DFT results

Formula  Symmetry  System  Method  Remark  Result
orthorhombic HfO2  Pca21, #29  Ti on the Hf site (Ti_Hf), charge +2, spin 1, about C1 symmetry, nucleus: O with 2 Hf at 2.17 to 2.28 Å, 1 Ti at 2.25 Å and 1 O at 2.49 Å, with the most spin  PBEsol on HSE06 geometries  a lower, rearranged state exists; the electron may be partly the host's own  isotropic hyperfine interaction with the oxygen-17 nucleus -11.6 MHz; anisotropic part b of the ¹⁷O hyperfine interaction (A∥ = a_iso + 2b) -42.1 MHz; electric quadrupole interaction constant eQV_zz/h of O-17 -8.05 MHz; N↑ − N↓ in the atom's Voronoi cell 0.583 electrons
alpha-Al2O3  -  Pt on the Al site (Pt_Al), charge -1, spin 1, about C3 symmetry, nucleus: O with 4 Al at 1.81 to 2.01 Å, 4.23 Å from the atom with the most spin, mean of 3 alike  PBEsol on HSE06 geometries  -  isotropic hyperfine interaction with the oxygen-17 nucleus -3.07 MHz; anisotropic part b of the ¹⁷O hyperfine interaction (A∥ = a_iso + 2b) -0.56 MHz; N↑ − N↓ in the atom's Voronoi cell 0.006 electrons
monoclinic ZrO2  -  complex of Ti on the Zr site and F on the O site (Ti_Zr–F_O), charge -1, spin 1, on the O site with 3 Zr at a mean 2.09 Å, about C1 symmetry, nucleus: O with 2 Zr at 1.99 to 2.07 Å and 1 Ti at 2.14 Å, 2.14 Å from the atom with the most spin  PBEsol on HSE06 geometries  -  isotropic hyperfine interaction with the oxygen-17 nucleus 3.80 MHz; anisotropic part b of the ¹⁷O hyperfine interaction (A∥ = a_iso + 2b) 0.54 MHz; electric quadrupole interaction constant eQV_zz/h of O-17 -0.96 MHz; N↑ − N↓ in the atom's Voronoi cell 0.036 electrons
ordered Hf0.5Zr0.5O2  Pc, #7  complex of W on the Hf site and F on the O site (W_Hf–F_O), polar orthorhombic phase, Hf and Zr in alternate (001) planes, charge 0, spin 3/2, on the O site with 2 Hf and 1 Zr at a mean 2.11 Å, about C1 symmetry, nucleus: O with 1 Hf at 2.04 Å and 2 Zr at 2.04 to 2.15 Å, 2.8 Å from the atom with the most spin  HSE06 hybrid DFT  -  isotropic hyperfine interaction with the oxygen-17 nucleus -10.2 MHz; anisotropic part b of the ¹⁷O hyperfine interaction (A∥ = a_iso + 2b) -1.07 MHz; electric quadrupole interaction constant eQV_zz/h of O-17 -0.90 MHz; asymmetry parameter of the electric-field-gradient (EFG) tensor 0.76; N↑ − N↓ in the atom's Voronoi cell 0.041 electrons; PAW-sphere s spin population of the atom 0.003 electrons